First-principles data

compound & space group & functional & isochoric specific heat at 298 K [J/(g K)] \\
\hline
CsS₂V & C2/c & r2SCAN+rVV10 & 0.359 \\
Ag2In2TeSe3 & C2 & r2SCAN+rVV10 & 0.238 \\
CdGeN₂ & I4̄2d & r²SCAN & 0.344 \\
CN₂Pb & Pnma & r2SCAN+rVV10 & 0.287 \\
MnO₆Si₂Sr & C2/c & r2SCAN+U & 0.584 \\
TiMnPtAl & F-43m & r²SCAN & 0.273 \\
AsO₄V & P2₁/c & r²SCAN & 0.564 \\
AlFO₃Te & P2₁/c & r²SCAN & 0.493 \\
FrI₃Zn & Cmc2₁ & r2SCAN+rVV10 & 0.183 \\
α-PbO2-type F₂Mg & - & r²SCAN & 0.965 \\
Ge₂LiN₃ & Cmc2₁ & r²SCAN & 0.517 \\
tetragonal AuBr₃Cs perovskite & I4/mmm & r2SCAN+rVV10 & 0.214 \\
ZnMnO2 & I-42d & r2SCAN+U & 0.530 \\
CaEuRb₂Sb₂ & P4̄m2 & r2SCAN+rVV10 & 0.242 \\
Gd₃O₂₄Y₁₃ & C2 & r²SCAN & 0.403 \\
BaO₆RhSb & P312 & r²SCAN & 0.374 \\
half-Heusler CoSnV & - & r²SCAN & 0.299 \\
AsBCa₃O₃ & P6₃/mmc & r²SCAN & 0.600 \\
F₄Pt & Fdd2 & r²SCAN & 0.366 \\
CaFe2O4-type BaGd₂O₄ & - & r²SCAN & 0.293 \\
CsCuS₄ & P2₁2₁2₁ & r2SCAN+rVV10 & 0.419 \\
AsKZn & P6̄m2 & r2SCAN+rVV10 & 0.399 \\
Ba₂NSbZn & P2₁/m & r2SCAN+rVV10 & 0.246 \\
Ca2MgAsP & Cmc21 & r²SCAN & 0.547 \\
CaF₆Mo & R3̄ & r2SCAN+U & 0.684 \\
EuK₃O₈V₂ & P2₁/m & r²SCAN & 0.554 \\
ISSm & R3̄m & r2SCAN+rVV10 & 0.229 \\
Ag₂CdI₄ & I4̄2m & r2SCAN+rVV10 & 0.206 \\
H₄KLiN₂O₆S₂ & P2₁ & r²SCAN & 0.915 \\
Ba₄P₄Ti & P4̄3n & r2SCAN+rVV10 & 0.293 \\
As₂S₄Sr & P1 & r2SCAN+rVV10 & 0.438 \\
Sr4Zr4O11 & P1 & r²SCAN & 0.443 \\